Compound  Space group  Theory  Elastic modulus C44 [GPa]  VRH Poisson's ratio  Longitudinal wave velocity of the polycrystalline aggregate [km/s]  Transverse elastic wave velocity in the polycrystal [km/s]  Debye temperature from elastic wave velocities [K]
Hf3TaC2N2  R-3m  PET-OMat-S (machine-learned potential)  182.9  0.245  5.924  3.441  499.8